DFT results

With one-shot HSE06 on r2SCAN+rVV10 orbitals and geometries, we obtain for a freestanding Hf₀.₅Zr₀.₅O₂ membrane with (111) faces and 5 cation layers, derived from the polar oIII polymorph (Pca2_1) (polar axis c, Hf and Zr in alternate planes, with 4 × (O added as a peroxide) on each face per 45 Å² cell) (remark: this method missed its lab check; the k-mesh can miss a band edge) an ionization energy from the bulk VBM at the positive polar surface of 8.25 eV and an ionisation potential from the bulk valence band maximum at the negatively polarised face of 9.38 eV.

Calculations on outward diffusion of F at the Si/Ti-terminated Ti5Si3(0001) surface (the most weakly bound atom of an adsorbed layer of 10.4 F atoms/nm² (5 per cell), with the others left on the surface, from its most stable site up to 2.15 Å deep to that on the surface) with BEEF-vdW + harmonic transition-state theory on rescaled rev-vdW-DF2 geometries and vibrations (remark: not checked against measurements) yield a log10 k (k in s⁻¹) at 200 °C of -10.8, a log10 k (k in s⁻¹) at 300 °C of -6.7 and a log10 k (k in s⁻¹) at 400 °C of -3.8.

With PBEsol, we obtain for the band of the C-H stretch of CH bonded to two C and Hf (10 modes per cell) at the reacting site before the step O-Hf(C5H5)2Cl* + H2O → O-Hf(C5H5)2(OH)* + HCl (earlier: HfCp2Cl2 binds at O-H and loses Cl as HCl) on low-cristobalite SiO₂(101) (single-silanol coverage: 4.9 nm⁻²) (1.6 nm² cell) an average bond length for the stretching mode of 1.091 Å.

Calculations on the Sr_Zr–Al_Zr pair in m-zirconia (charge -3, atom: Al with 6 O at 1.81 to 2.17 Å, part of the defect) with r²SCAN yield a ground-state q_Bader(Al) of 2.52 e.

Calculations on the P-decorated Σ5 (310)[001] symmetric tilt grain boundary in bcc W (interstitial, 6.3 solute atoms per nm²) with r2SCAN + Landauer transport (remark: this method missed its lab check on pure metals' clean boundaries; the solute changed the boundary's structure; may not be converged) yield an additional specific resistance due to the solute of 0.46 fΩ m², an area-specific resistance of 1.60 fΩ m², a R̄ of 58.1 % and a G/A (Landauer) of 0.3642 ×10¹⁵ S/m².

Calculations on a N3≡Ga• dangling bond near the SiO₂/GaN polar-face interfaces (0.7 Å into the GaN from interface 1, the Ga face, (0001), of GaN against SiO2, total charge 0, reaction: among the atoms of Ga-F + H2O, a step that breaks Ga-F, Ga-O and Ga-O and forms Ga-O, Ga-O and Ga-F) with HISS (remark: one path at one site in one model; not checked against measurements) yield an E(initial) w.r.t. isolated passivated site (q = 0) + gas-phase H₂O of -0.09 eV and a ΔE of the final state (reference: passivated site alone at q = 0 and free H₂O) of -1.59 eV.

With transition-state theory on r2SCAN+rVV10 with PBEsol's prefactor, we obtain for an isolated Ni adatom at the A-type step (square microfacet) of Hf(0001) (remark: this method missed its lab check on barriers; the slab's magnetism may be an artefact) a periphery-diffusion hopping rate per path along the foot of the step at 25 °C of 4.6 s⁻¹, a periphery-diffusion hopping rate per path along the foot of the step at 100 °C of 1100 s⁻¹, a periphery-diffusion hopping rate per path along the foot of the step at 250 °C of 620000 s⁻¹ and a periphery-diffusion hopping rate per path along the foot of the step at 400 °C of 2e+07 s⁻¹.

With RPBE, we obtain for Mn migration along the hcp Ru (112̄2)[11̄00] symmetric tilt GB (remark: the same calculation in r2SCAN missed its lab check) a sum of migration energy along [11̄00] and any defect formation energy of 3.84 eV, a sum of migration energy along [112̄3̄] and any defect formation energy of 3.21 eV, an activation energy difference relative to bulk diffusion, along the easiest direction of -1.42 eV and a difference between grain-boundary and bulk activation energies plus segregation energy (lowest-barrier direction) of -1.50 eV.

With rev-vdW-DF2, we obtain for the reaction AlI3* → AlI2* + I* on Al/Rh-terminated RhAl(110) precovered with 3.0 CH2CHCH2 per nm² (1.01 nm² cell) (remark: this method missed its lab check on clean surfaces' barriers; no saddle, and the path may rise further) a forward barrier on the proposed reaction coordinate, measured from the adsorbed reactant of 0.82 eV and an apparent barrier along the proposed path, referenced to the gas-phase reactant of -1.54 eV.

Calculations on (Mg, Hf) co-doped layered hexagonal Al₀.₇₅Sc₀.₂₅N with 2.08% Mg and 2.08% Hf on the cation sites, layers held flat (stress-free, one quasi-random Al34Sc12HfMgN48 cell) with r2SCAN+rVV10 (remark: not checked against measurements) yield a total energy relative to the wurtzite structure of 102.0 meV per formula unit.

With PBEsol, we obtain for Cd-substituted ZnS in the layered hexagonal phase, kept flat, with Cd at 8.33% cation-site occupancy (stress-free, one quasi-random Zn44Cd4S48 cell) (remark: not checked against measurements) a total energy relative to the wurtzite structure of 327.2 meV per formula unit.

With rev-vdW-DF2, we obtain for CH₂OH/Rh(111) with 1.9 EtCp nm⁻² preadsorbed (1.57 nm² cell) (remark: this method missed its lab check on clean surfaces; the clean surface's cell may differ in width) a ΔE_ads relative to the clean surface (positive = weaker adsorption) of 0.12 eV.